Calculated properties

K3BO3 (P-1) by GGA-PBE → calculated band gap 1.92 eV
K3Mg2F7 (No. 139) by HSE06 → calculated band gap 9.01 eV
Mn4Ge (No. 87) by r²SCAN → calculated band gap 0.00 eV
Rb2Lu2TeS3 (R3m) by r²SCAN+rVV10 → calculated band gap 1.16 eV
Rb3K2Mn3F12 (No. 3) by r²SCAN+U → calculated band gap 0.87 eV
Cu2BeBr4 (I-42m) by HSE06 → calculated band gap 3.62 eV
KAuH3 (No. 139) by HSE06 → calculated band gap 2.45 eV
BaHgSiTe4 (I222) by HSE06 → calculated band gap 1.01 eV
K2MgCoF6 (No. 225) by r²SCAN → calculated band gap 1.89 eV
Rb2PdS6 (No. 84) by DD-r²SCANH with spin-orbit coupling → calculated band gap 2.49 eV
beryllium carbonate (No. 40) by an optimally tuned hybrid → calculated band gap 10.21 eV
NaYBe4N4 (No. 140) by r²SCAN → calculated band gap 2.87 eV
NiAlBO4 (Pnma) by r²SCAN+U → calculated band gap 4.31 eV
KNaAl2S4 (No. 82) by DD-r²SCANH → calculated band gap 5.82 eV
Sr2GdInS4 (I4/mmm) by GGA-PBE → calculated band gap 0.00 eV
BiCu3I6 (No. 162) by HSE06 → calculated band gap 2.25 eV